{"compound": "Ba3SiO5", "space_group": "I4/mcm", "system": "manganese dopant on a silicon site, 1 in 4", "method": "r2SCAN meta-GGA", "lattice constant a [Å]": 7.279, "lattice constant c [Å]": 11.44, "mean distance from the doped site to its 4 nearest neighbours [Å]": 1.763, "change in volume per atom [%]": 0.926}
{"compound": "Sr2GeO4(010)", "space_group": "Fddd", "system": "5.2 Å film", "method": "r2SCAN meta-GGA", "ionization energy [eV]": 5.67}
{"compound": "manganese platinum oxide (MnPt3O8)", "space_group": "R-3m", "system": "sheet, 2 layers", "method": "rVV10", "remark": "not the ground state", "calculated band gap [eV]": 0.91}
{"compound": "titanium ruthenium germanide (TiRu4Ge3)", "space_group": "I4/mmm", "system": "(100) surface, 6.4 Å film", "method": "r²SCAN+SOC", "remark": "doubtful: it includes the strain energy of another functional's geometry", "surface energy [J/m2]": 1.66}
{"compound": "Mg4NbRh5", "space_group": "P4/mmm", "method": "HSE12", "calculated band gap [eV]": 0.00}
{"compound": "Ta5Nb3C4", "space_group": "Cm", "method": "vdW-DF3-opt2", "density of states within about 0.4 eV of the Fermi level [states/eV per atom]": 0.369}
{"compound": "AgYBaS2Se", "space_group": "Cmcm", "system": "neutral vacant selenium site, 36-atom cell, from the pure elements", "method": "DFT (PBEsol)", "defect formation energy [eV]": 2.35}
{"compound": "Y4N2S2Se(010)", "space_group": "C2/m", "system": "3.8 Å film", "method": "HISS", "calculated smallest direct gap [eV]": 3.495}